formula, symmetry, case, functional, remark, result
monoclinic hafnia, P21/c, "Li–Si complex (Li_i–Si_Hf), charge -1, C1 symmetry, local vibrational mode: the only one, mainly a stretch of O-Si", DFT (r2SCAN), "its lab check passed, but had no case like this; may lie within the host's longitudinal optical band", isotope shift of the harmonic wavenumber (³⁰Si in place of ²⁸Si at the defect's Si) -4.2 cm-1
sapphire (aluminum oxide), -, "O–Ga complex (O_i–Ga_Al), charge 0, C1 symmetry, local vibrational mode: the only one, mainly a stretch of O-O", DFT (r2SCAN), "its lab check passed, but had no case like this", isotope shift of the harmonic wavenumber (¹⁸O in place of ¹⁶O at the defect's O) -28.6 cm-1; isotope shift of the harmonic wavenumber (¹⁸O in place of ¹⁶O at an O 1.46 Å from the defect's O) -27.2 cm-1